| formula | symmetry | functional | net magnetization [T] | Fermi-level spin polarization [%] |
|---|---|---|---|---|
| Al3Y2 | #71 | r2SCAN meta-GGA | 0.096 | -1 |